Computed values

| formula | space group | system | theory | remark | result | measured |
|---|---|---|---|---|---|---|
| La3Ni2B2N3 | I4/mmm, #139 | (100) facet, 7.4 Å film | DFT (PBEsol) | - | mean nearest-neighbour distance 1.951 Å; geometric slab thickness excluding atomic radii 5.739 Å; minimum atomic pair distance r_min 1.388 Å | - |
| ordered Sn0.5Ge0.25Si0.25 | R3m, #160 | (11-20) facet, 4.3 Å film, hydrogen-capped | r2SCAN meta-GGA | - | theoretical lowest direct bandgap 2.191 eV | - |
| copper(II) selenide (CuSe) | P4/nmm, #129 | - | rev-vdW-DF2 | - | D(E) averaged from about 0.2 eV below to about 0.2 eV above EF 0.698 states/eV per atom; average vF 4.433 10⁵ m/s | - |
| hexagonal palladium monotelluride | - | (11-20) facet, 8.4 Å film | DFT (PBE) | - | workfunction 4.7 eV | - |
| ZrO2 | - | (100) film, about 8 Å thick | DFT (PBEsol) | - | E_vac − E_VBM 7.3 eV | - |
| zinc tungstate (ZnWO4) | P2/c, #13 | (001) facet, 10.0 Å film | DFT (PBEsol) | doubtful: it includes the strain energy of another functional's geometry | surface energy γ 1.2 J m-2 | - |
| SnGe4Si4C3 | Cm | - | DFT (PBE) | - | crystallographic density Dx 4.532 g/cm3; mean nearest-neighbour distance 2.032 Å; lattice constant a 13.66 Å; length of lattice vector b 3.553 Å; lattice constant c 8.783 Å; ∠(a, c) of the conventional cell 106.6 degrees | - |
| SnPtS2Se2 | P3m1 | Bi substituting for Se (site 1 of 2), 1 in 8 | RPBE | doubtful: it includes the strain energy of another functional's geometry | substitutional energy 1.1 eV | - |
| Al5GaAs6 | P31m, #157 | - | MS2 | - | mean atomic volume 23 Å3/atom | - |
| ordered Ni3Ge0.5Si0.5 | P4/mmm, #123 | - | SevenNet-0 (machine-learned potential) | - | mean atomic volume 11 Å3/atom | - |
| LuRuB4 | Pbam, #55 | (010) facet, 5.7 Å film | MACE-MPA-0 (machine-learned potential) | - | surface energy γ 2.6 J m-2 | - |
| AuInSn | C2/m, #12 | (001) facet, 11.6 Å film | LDA (VWN) | doubtful: it includes the strain energy of another functional's geometry | surface energy γ 0.5 J m-2 | - |
| dhcp aluminum | P63/mmc, #194 | (10-10) facet, 12.4 Å film | PBE+D3(BJ) | - | workfunction 4.1 eV | Al (phase not stated): work function 4.2 eV (value at 0 K) |
| Sr2FeO3F | P4/nmm | N substituting for O (next to 1 Fe), 16.7% N | DFT (PBE) | - | total magnetic moment per cell 7.656 μB; highest spin moment of any atom 3.525 μB | - |
| In2Al2N3P | Cm, #8 | O on the N site (next to 2 Al), 1 in 12 | r2SCAN meta-GGA | - | substitutional energy -2.0 eV | - |
| indium antimonide (InSb) | - | slab cut parallel to the (110) plane, about 12 Å thick | r2SCAN meta-GGA | - | theoretical energy gap 0.9 eV | - |
| Ti3WAl8 | Amm2 | Zr substituting for Ti (site 2 of 3), 1 in 9 | DFT (PBE) | doubtful: it includes the strain energy of another functional's geometry | substitutional energy -0.1 eV | - |
| ordered WSe1.5Te0.5 | Pmc21, #26 | 2D sheet, 1 layer | r2SCAN meta-GGA | doubtful | EA 3.8 eV | - |
| MgZnO2 | R3m | neutral Zn vacancy, 28-atom cell, from the pure elements | MACE-MPA-0 (machine-learned potential) | - | energy of formation 4.6 eV | - |
| AlGa2As3 | Cmc21 | (010) surface, 3.5 Å film | DFT (PBEsol) | - | theoretical lowest direct bandgap 2.055 eV | - |
| α-Ga2O3 | R-3c | (0001) surface, 4.5 Å film | PBE0@PBE | - | theoretical energy gap 4.7 eV | bulk Ga2O3 (α, corundum, R-3c): band gap 5.1 eV |
| Mn2NiPtCl8 | - | 2D sheet | revPBE | not the ground state | E_vac − E_VBM 6.1 eV | - |
| WZ aluminum arsenide | - | Ge on the Al site, 12.5% Ge | r2SCAN meta-GGA | - | lattice constant a 4.029 Å; lattice constant c 6.579 Å; mean dopant-site bond length (CN = 4) 2.530 Å; volumetric strain based on volume per atom 1.070 % | - |
| ZrSi5C6 | R3, #146 | neutral C vacancy (site 4 of 4), 24-atom cell | DFT (PBEsol) | - | theoretical largest Eg near the Fermi energy 0.618 eV; theoretical ε(lowest unoccupied) − ε(highest occupied) 0.000 eV | - |
| wurtzite magnesium sulfide | - | As on the S site, 6.25% As | vdW-DF-cx | - | total magnetic moment per cell 1 μB; highest spin moment of any atom 0.588 μB | - |
| CrB-type calcium monosilicide | Cmcm, #63 | Sb on the Si site, 1 in 16 | r2SCAN meta-GGA | - | D(E) averaged from about 0.4 eV below to about 0.4 eV above EF 0.386 states/eV per atom | - |
| MoSn2S6 | R-3, #148 | 2D sheet, 1 layer | rev-vdW-DF2 | - | mean nearest-neighbour distance 2.466 Å; vertical distance between the top and bottom atoms 2.825 Å; lattice constant a 6.362 Å | - |
| ordered Hf0.5Zr0.5O2 | P21, #4 | - | HSE06@PBE | - | theoretical energy gap 5.7 eV | - |
| KSc3VP4 | P-43m | neutral V vacancy, 36-atom cell, from the pure elements | PET-OMAD-S (machine-learned potential) | - | energy of formation 1.7 eV | - |
| ScBi3O4Se2 | Amm2, #38 | - | DFT-LDA | - | theoretical energy gap 1.1 eV | - |
| Ni4SiGeO8 | F-43m | - | PET-OMat-S (machine-learned potential) | - | bulk modulus B 182 GPa | - |
| fluorite-type cobalt disilicide | - | neutral Si vacancy, 24-atom cell, Co-rich | MACE-MPA-0 (machine-learned potential) | - | energy of formation 1.5 eV | - |